RuNiCu5Al (Pmm2) was studied in DFT (LDA), where its average DOS within approximately ±0.2 eV of the Fermi level equals 0.765 states/eV per atom.

Within DFT-HSE06, ordered Mg1.5Zn0.5InPN4 (P1, no. 1) (in the Mg3ZnGa2P2N8 lattice) is found to have a calculated energy gap of 3.71 eV.

CuPdPtCo (F-43m, no. 216) was studied in DFT-HSE06 (remark: doubtful: it includes the strain energy of another functional's geometry), where its formation enthalpy equals -0.30 eV atom⁻¹.

ZrV2N (P4/nmm) was studied in r2SCAN+SOC, where its average DOS within approximately ±0.2 eV of the Fermi level equals 0.796 states/eV per atom.

In2Rh (Fm-3m, no. 225) was studied in PET-OMat-S (machine-learned potential), where its shear modulus (VRH average) equals 28.47 GPa, its VRH-averaged elastic modulus E equals 77.36 GPa, its c11 equals 128.9 GPa, its c12 equals 72.06 GPa, its c44 equals 28.50 GPa and its Voigt-Reuss-Hill Poisson ratio ν_VRH equals 0.358.

YAgPo2 (Imma, no. 74) was studied in DFT (LDA) (remark: doubtful: it includes the strain energy of another functional's geometry), where its total-energy difference E − E(ordered R-3m) equals 28.39 meV/atom.

In2Se5 (Cc, no. 9) was studied in r2SCAN+D3(BJ), where its d_min(In–first shell) equals 2.546 Å and its largest In–ligand distance in the first coordination shell equals 2.738 Å.

Cr2B (I4/mcm) (+1% uniaxial strain along [001]) was studied in DFT-PBEsol, where its 589 nm reflectivity equals 59.78 %, its n(589 nm) equals 3.679, its optical constant k at λ = 589 nm equals 3.834, its n(193 nm) equals 1.272 and its optical constant k at λ = 193 nm equals 2.379.

InGa3Al3Sb7 (R3m) was studied in PET-OMat-S+D3(BJ) (machine-learned potential), where its bulk modulus B0 equals 50 GPa.

Within PET-OMat-S (machine-learned potential), CrMo3WC5 (Amm2, no. 38) is found to have a shear modulus (VRH average) of 238.6 GPa, a VRH-averaged elastic modulus E of 582.4 GPa, a Voigt-Reuss-Hill Poisson ratio ν_VRH of 0.221, a polycrystalline P-wave velocity of 8.296 km/s, a polycrystalline transverse sound velocity of 4.966 km/s and a Debye temperature derived from elastic moduli of 758.8 K.

Within DFT-r2SCAN, Ga2SiO5 (Pnma, no. 62) (at a pressure of 3 GPa) is found to have an orientationally averaged effective hole mass (harmonic average) of 3.025 m_0.

CuRh8 (I4/mmm, no. 139) (+1.5% shear, axes [001] and [100]) was studied in DFT-r2SCAN, where its average DOS within approximately ±0.2 eV of the Fermi level equals 1.643 states/eV per atom, its elastic strain energy equals 1.520 meV/atom and its stress in shear equals 2.332 GPa.